DFT results

At the DFT (r2SCAN) level, Hf3W2 (space group R-3m) shows a density of 15.50 g/cm³, a mean distance to the nearest neighbour of 2.754 Å, a lattice constant a of 4.767 Å, a lattice constant c of 14.75 Å and a mean distance from the Hf site to its 14 nearest neighbours of 3.128 Å.
At the r2SCAN+rVV10 level, WNbSSe3 (space group P3m1) (under 8 GPa) shows a theoretical band gap of 0.0 eV.
At the SevenNet-l3i5 (machine-learned potential) level, Sn3Si7 (space group I-4m2) shows an elastic constant C44 of 26.55 GPa, a Poisson's ratio (Hill average) of 0.325, a Vickers hardness (empirical estimate) of 4.057 GPa, a longitudinal speed of sound in a polycrystal of 5.263 km/s, a transverse speed of sound in a polycrystal of 2.679 km/s and an elastic Debye temperature of 307.7 K.
At the DFT-PBEsol level, BaCd2O3 (space group P-3m1) (remark: doubtful) shows a static dielectric constant of 25.